[r2SCAN+rVV10] SrCaMn₈As₄ [P2/m] (remark: doubtful: the cells may be in different spin or electronic states, so their differences needn't come from the stated change): N(E) within ~0.4 eV of E_F = 0.577 states/eV per atom, DOS spin polarization near E_F = -23.80 %, maximum local spin moment = 3.774 Bohr magnetons
[GGA-PBEsol] Cr₃S₄ [R3̄]: N(E) within ~0.4 eV of E_F = 0.632 states/eV per atom
[GGA-PBEsol] Li₂MgNi₃H₉ [P3̄m1], (0001) in-plane biaxial strain of -3%: N(E) within ~0.4 eV of E_F = 0.130 states/eV per atom, E_strain = 7.642 meV atom⁻¹, avg. in-plane stress (+ = tension) = -5.883 GPa
[HSE] Pb5Se6 [C2/m]: N(E) within ~0.4 eV of E_F = 0.486 states/eV per atom